Simulation summary

Ba1 Hg1 Sn1 (#186) was studied in r²SCAN+rVV10, where its bulk modulus equals 37 GPa.
Within r2SCAN, Al4 Ba1 Ge2 Mo1 (#123) is found to have a bulk modulus of 70 GPa.
skutterudite cobalt triarsenide was studied in r2SCAN, where its bulk modulus equals 124 GPa. As measured, it has a bulk modulus of 101 GPa (skutterudite).
Pb2 Pt1 (#58) was studied in r2SCAN, where its bulk modulus equals 67 GPa.
Sr2MgIrO6 (I4/m) was studied in r2SCAN, where its bulk modulus equals 143 GPa.
Bi1 Sc2 (#139) was studied in r2SCAN, where its bulk modulus equals 62 GPa.
Within r²SCAN+rVV10, Ag2 Hg1 O2 (#15) is found to have a bulk modulus of 55 GPa.
Au4 Mg3 Zr1 (#229) was studied in r2SCAN, where its bulk modulus equals 107 GPa.
Within r2SCAN, Br3 Eu3 Sb1 (#221) is found to have a bulk modulus of 28 GPa.
Au1 In1 Mg1 (#62) was studied in r2SCAN, where its bulk modulus equals 74 GPa.
B2 ScRh (Pm-3m) was studied in r2SCAN, where its bulk modulus equals 151 GPa.
Within r2SCAN, Al1 C2 Si1 Ti3 V1 (#156) is found to have a bulk modulus of 170 GPa.